Computed values

Within HSE06 on r2SCAN geometries, Si-substituted InGaZnO4 (R3m, 11.1% of the In sublattice, 1.4×10²¹ cm⁻³) (gallium and zinc occupying different crystal layers, neutral dopant superlattice, r2SCAN cell parameters of the undoped host, SOC excluded) (remark: not checked against measurements) is found to have a Fermi-surface band velocity as a fraction of the undoped band's, corrected for folding by the dopant superlattice of 1.01, an unfolded spectral weight at the Fermi wave vector kF of 95 %, a Si character of the band at the Fermi surface of 1.1 % and a Fermi-surface band character from the original atom on the dopant site, before substitution of 2.9 %.